First-principles data

Sc4AlInN6 (scandium aluminum indium nitride) in C2/m, monoclinic
functional: GGA-PBEsol
electron band mass: 0.40 mₑ

ordered BiSbSe1.5TeS0.5 in Pm, monoclinic
functional: PBEsol+D3(BJ)
remark: doubtful: the gap is so narrow that the bands may be inverted
electron band mass: 0.13 mₑ

YScTa2O8 (yttrium scandium tantalum oxide) in P2, monoclinic
functional: GGA-PBEsol
remark: doubtful
electron band mass: 1.75 mₑ

ordered AlP0.8As0.2 in R3m, rhombohedral
functional: LAK
electron band mass: 0.35 mₑ